r2SCAN+U run on trirutile Ta2VO6 finished: thermal expansion at 300 K (a) = 2.2 ppm/K, thermal expansion at 300 K (b) = 2.2 ppm/K, thermal expansion at 300 K (c) = 8.1 ppm/K
r2SCAN+U run on Fe1 O8 V3 (Cm, #8) finished: highest phonon frequency = 987 cm-1, highest longitudinal phonon frequency at gamma = 982 cm-1, mean phonon frequency = 395 cm-1, Debye temperature of the mean phonon frequency = 758 K, widest phonon gap = 59 cm-1, zero point energy = 73.5 meV/atom
DFT (r2SCAN) run on Mg1 P4 Si2 Zn1 (I-4, #82) finished: mean on site force constant (Mg) = 120 N/m, mean on site force constant (Zn) = 100 N/m, mean on site force constant (Si) = 242 N/m, mean on site force constant (P) = 199 N/m
DFT (r2SCAN) run on As2 O9 Zr2 (C2/m, #12), at 600 K finished: lattice thermal conductivity within one 100 nm grain (a) = 1.4 W/(m K), lattice thermal conductivity within one 100 nm grain (b) = 2.4 W/(m K), lattice thermal conductivity within one 100 nm grain (c) = 1.6 W/(m K)
DFT (r2SCAN) run on SrLaON (R3m) finished: highest polar longitudinal frequency = 508 cm-1
r2SCAN+rVV10 run on sulvanite-type copper vanadium telluride finished: rms displacement along one axis at 0 K (Cu) = 0.048 Å, rms displacement along one axis at 0 K (V) = 0.041 Å, rms displacement along one axis at 0 K (Te) = 0.039 Å
r2SCAN with spin–orbit coupling run on LiSrSbS3 (P21/c), holes finished: Seebeck coefficient at 900 K (doping 1e+18 per cm³) = 716 μV/K, Seebeck coefficient at 900 K (doping 1e+19 per cm³) = 518 μV/K, Seebeck coefficient at 900 K (doping 1e+20 per cm³) = 321 μV/K, Seebeck coefficient at 900 K (doping 1e+21 per cm³) = 135 μV/K
hybrid DFT (HSE06) run on orthorhombic SiP2 (Pnma) finished: electronic permittivity = 8.10, refractive index = 2.85, birefringence = 0.542, reflectance below the gap = 0.230, electronic polarisability = 10.4 Å³ per formula unit
r2SCAN and HSE06 run on Cu1 F6 Y1 (R-3, #148) finished: electronic permittivity = 2.58, ionic permittivity = 4.35, refractive index = 1.61, birefringence = 0.035, reflectance below the gap = 0.054, electronic polarisability = 9.07 Å³ per formula unit
DFT (r2SCAN) run on bilayer ruthenate Ca3Ru2O7 finished: rms displacement along one axis at 0 K (Ca) = 0.048 Å, rms displacement along one axis at 0 K (Ru) = 0.030 Å, rms displacement along one axis at 0 K (O) = 0.058 Å
DFT (r2SCAN) run on YMgCu4 (F-43m) finished: highest phonon energy = 32 meV
DFT (r2SCAN) run on As1 Ca4 N1 Te1 (Cmcm, #63), N 1s XPS peak, reference: TiN, in space group 225 finished: binding energy from the valence band top = 394.54 eV, binding energy shift = -2.63 eV, initial state part of the shift = -2.99 eV, screening part of the shift = 0.36 eV
r2SCAN+U run on Bi1 Fe1 O6 Sb1 (P-3, #147) finished: mean on site force constant (Bi) = 227 N/m, mean on site force constant (Fe) = 258 N/m, mean on site force constant (Sb) = 542 N/m, mean on site force constant (O) = 193 N/m
r2SCAN with spin–orbit coupling run on As2 Ba5 O1 S1 (Cmc21, #36), hole carriers (remark: The undoped crystal's own electrons and holes change the coefficient by 10 μV/K or more up to 10¹⁸ per cm³ at 900 K, and the second set's often at heavier doping and lower temperature too. Those values hang on the gap, and on giving electrons and holes the same relaxation time. r2SCAN usually makes a gap too narrow. HSE06 gives these bands a gap of 1.12 eV) finished: Seebeck coefficient at 600 K (doping 1e+18 per cm³) = 512 μV/K, Seebeck coefficient at 600 K (doping 1e+19 per cm³) = 316 μV/K, Seebeck coefficient at 600 K (doping 1e+20 per cm³) = 138 μV/K, Seebeck coefficient at 600 K (doping 1e+21 per cm³) = 47 μV/K
r2SCAN+rVV10 run on Au2TeS (Cm) finished: mean on site force constant (Au) = 138 N/m, mean on site force constant (Te) = 151 N/m, mean on site force constant (S) = 141 N/m
r2SCAN with spin–orbit coupling run on LiYbAlF6 (P-31c), electrons (remark: The undoped crystal's own electrons and holes change the coefficient by 10 μV/K or more up to 10²⁰ per cm³ at 300 K, up to 10²⁰ at 600 K and up to 10²⁰ at 900 K, and the second set's often at heavier doping and lower temperature too. Those values hang on the overlap, and on giving electrons and holes the same relaxation time. r2SCAN can close a real gap. HSE06 gives these bands a gap of 2.28 eV) finished: Seebeck coefficient at 300 K (doping 1e+18 per cm³) = -37 μV/K, Seebeck coefficient at 300 K (doping 1e+19 per cm³) = -36 μV/K, Seebeck coefficient at 300 K (doping 1e+20 per cm³) = -35 μV/K, Seebeck coefficient at 300 K (doping 1e+21 per cm³) = -17 μV/K